First-principles data

Q: What does r2SCAN+rVV10//rev-vdW-DF2 give for CH<sub>2</sub>CHCHCH<sub>2</sub>_ads → CH<sub>2</sub>CHCHCH_ads + H_ads on silicon-terminated TiSi<sub>2</sub>(111) with the C54 structure (remark: the same calculation in rev-vdW-DF2 missed its lab check)?
A: The activation barrier from the adsorbed reactant is 1.07 eV and the energy of the transition state relative to the gas-phase reactant is -0.28 eV.

Task: estimate the ωB97X-D3(BJ) result for the reactant complex of the gas-phase reaction HfCl4 + B(OH)(OSiH3)2 → Hf(OB(OSiH3)2)Cl3 + HCl (singlet; second reactant: a molecular model of boron's hydroxyl; surface modeled: silica).
Answer: entropy at 298 K and 1 bar relative to the separated reactants -159.4 J/(mol K) and total Hirshfeld charge on the first reactant's atoms -0.15 e

Q: What does PBEsol ΔSCF on r2SCAN geometries give for a pair made of fluorine incorporated on the oxygen sublattice and the silicon vacancy in α-quartz SiO<sub>2</sub> in P3<sub>2</sub>21 (charge -3, atom: F with 1 Si at 1.58 Å, part of the defect) (remark: such values missed their lab check, which had only other elements; an unsure alignment)?
A: The core-level F 1s binding-energy shift (relative to F on O's site at charge +1) is -5.86 eV.

Q: What does rev-vdW-DF2 on r2SCAN+rVV10 geometries give for one Hf atom on free-standing monolayer 1T-SnS2 with one S vacancy in the upper face (remark: not checked against measurements; may not be converged; a trap on the path costs more to leave; from below, a trap on the path costs more to leave; the highest hop lies on one face, not in the crossing)?
A: The barrier to pass through the sheet from where it lands (from above) is 0.54 eV and the barrier to pass through the sheet from where it lands (from below) is 1.48 eV.

Task: estimate the transition-state theory on HSE06-D3(BJ)//r2SCAN+rVV10 result for the reaction MoOCl3* + H2 → MoHOCl2* + HCl on MoOCl<sub>4</sub>-reacted AlN(0001) (N-H* → N-MoOCl<sub>3</sub>*, HCl byproduct) with an initial termination of NH<sub>2</sub> on 3/4 and NH<sub>3</sub> on 1/4 of the top Al sites (1.00 nm² supercell, gas pressure 10 Pa) (remark: not checked against measurements; the polar slab has an unscreened field; the precursor's own reaction is doubtful; the reference surface relaxed to a lower form).
Answer: Arrhenius activation energy of the reaction from the adsorbed state (250 °C) 0.91 eV, log10 of the rate constant of the reaction from the adsorbed state in s⁻¹ (250 °C) 1.3, log10 of the reverse rate constant in s⁻¹ (250 °C) 11.2, Arrhenius activation energy of desorption of the gaseous product (250 °C) 0.46 eV, log10 of the rate constant of desorption of the gaseous product in s⁻¹ (250 °C) 10.9 and log10 of the reaction probability per collision (250 °C) -11.7

Q: What does transition-state theory on rev-vdW-DF2//r2SCAN+rVV10 give for the reaction [C2H3O2]* + Mo(cht)(CO)3 → [C2H3O2]Mo(cht)(CO)2* + CO (Mo(cht)(CO)3 = tricarbonyl(cycloheptatriene)molybdenum) at a full inhibitor layer of acetic acid (bound by AcOH → C2H3O2* + ½ H2; 5.6 per nm²) on TiN (100), bare (1.78 nm² supercell, gas pressure 10 Pa) (remark: not checked against measurements; from a constrained structure, not a true saddle; the final products' energy is unknown; with estimated vibrations)?
A: The log10 of the net rate per site in s⁻¹, ignoring competing reactions (150 °C) is -53.6, the log10 of the net rate per site in s⁻¹, ignoring competing reactions (250 °C) is -44.0 and the log10 of the net rate per site in s⁻¹, ignoring competing reactions (350 °C) is -37.4.

Q: What does r2SCAN+rVV10 give for the reaction [C6H5N]H* + AlEt3 → [C6H5N]AlEt2* + C2H6 (AlEt3 = triethylaluminium) at a full inhibitor layer of aniline (bound by aniline → C6H6N* + ½ H2; 1.9 per nm²) on clean ruthenium (0001) surface (1.57 nm² surface unit cell)?
A: The reacting H-C distance at the transition state is 1.46 Å, the reacting Al-N distance at the transition state is 1.91 Å, the reacting N-H distance at the transition state is 1.34 Å and the reacting Al-C distance at the transition state is 2.15 Å.

Q: What does PBEsol give for D022 HfGa<sub>3</sub> (crystal structure from r2SCAN)?
A: The ballistic conductance per area (across the (001) plane) is 0.462 ×10¹⁵ S/m², the ballistic conductance per area (across the (100) plane) is 0.528 ×10¹⁵ S/m², the ballistic conductance per area (across the (110) plane) is 0.482 ×10¹⁵ S/m², the ballistic conductance per area (across the (101) plane) is 0.527 ×10¹⁵ S/m² and the ballistic conductance per area (across the (111) plane) is 0.485 ×10¹⁵ S/m².

Q: What does r2SCAN give for interstitial H in amorphous In-Ga-Zn oxide (In:Ga:Zn = 3:1:2) (charge 0, with H bonded to Zn at 1.73 Å, In at 1.87 Å, and 2.36 Å from the nearest O) (remark: a learned potential made the glass)?
A: The Bader charge of H is -0.31 e.

Q: What does r2SCAN give for magnesium substituting for zinc together with added hydrogen near the amorphous Al<sub>2</sub>O<sub>3</sub>/amorphous InGaZn<sub>4</sub>O<sub>7</sub> interface (z = 2.4 Å into amorphous InGaZn<sub>4</sub>O<sub>7</sub>, with z = 0 at interface 1) (remark: one site in one model; shallow levels aren't counted)?
A: The stable charge across the gap of amorphous InGaZn4O7 is 1 e.

Q: What does optB88-vdW//rev-vdW-DF2 give for an adlayer of CH3 on Ni(111) (0.85 nm² cell) (remark: not checked against measurements)?
A: The mean adsorption energy per adsorbate (negative if bound) (9.4 per nm²) is -1.76 eV and the mean adsorption energy per adsorbate (negative if bound) (10.6 per nm²) is -1.57 eV.

Q: What does r2SCAN+rVV10 give for the reaction GeCl4(g) → GeCl3* + Cl* (dissociative adsorption) at two top atoms that surface each other across a trough (bare Si and bare Si) on otherwise H-covered Si(110) (1.25 nm² cell)?
A: The Ge-Si distance at the transition state (a bond that the reaction forms) is 4.09 Å, the Cl-Si distance at the transition state (a bond that the reaction forms) is 2.73 Å, the Ge-Cl distance at the transition state (a bond that the reaction breaks) is 2.24 Å and the lower bound on the transition state's imaginary frequency is 80 cm-1.

Task: estimate the scalar-relativistic r2SCAN result for a single gas-phase pair of neutral Al and Hf atoms (pair potential normalized to the Coulomb repulsion of the bare nuclei, lowest electronic state obtained) (remark: not checked against measurements).
Answer: screening function (0.25 Å apart) 0.165, screening function (0.3 Å apart) 0.125, screening function (0.35 Å apart) 0.0971, screening function (0.4 Å apart) 0.0770, screening function (0.45 Å apart) 0.0618 and screening function (0.5 Å apart) 0.0498

Task: estimate the r2SCAN+rVV10 result for atomic H adsorbed on bare 4H-SiC(11-20) (coverage 0.93 per nm²).
Answer: deformation energy of the surface 0.58 eV, interaction energy of the deformed adsorbate and surface -3.80 eV, nonlocal dispersion term of the adsorption energy -0.03 eV, zero-point energy change on adsorption 0.29 eV and highest harmonic wavenumber of the adsorbate 2919 cm-1

Task: estimate the one-shot HSE06 on r2SCAN+rVV10 orbitals and geometries result for a freestanding (010)-oriented monoclinic Hf<sub>0.5</sub>Zr<sub>0.5</sub>O<sub>2</sub> (P21/c) thin film with a thickness of 6 cation layers (layer-by-layer Hf/Zr alternation, 2 O-to-NH substitution(s) per surface in a 27 Å² cell) (remark: not checked against measurements; sensitive to the arrangement of H).
Answer: change in ionisation energy from the bare film (from the bulk band edge, mean of both faces) -2.32 eV

Q: What does r2SCAN give for an In atom (with a share of the trapped electrons; neighbours O at 2.07 and 2.19 Å; nearest metal Zn at 2.67 Å; 1.97 Å from the defect) at an O vacancy holding one H (charge -1; as H on metal; the missing O was bonded to 3 In and 1 Zn; nearest metals Zn at 1.6 Å, In at 2.0 Å, In at 2.3 Å, In at 2.5 Å and Ga at 3.6 Å) in amorphous InGaZnO4 (remark: a learned potential made the glass; metals trap two of the electrons, and in HSE06 such forms are almost never as stable as charge +1)?
A: The gain of s electrons in the atom's sphere (relative to the same atom without the defect) is 0.30.